Calculated properties

PBEsol predicts that NaAcGeS4 in P21, no. 4 has a mass density of 4.05 g/cm³.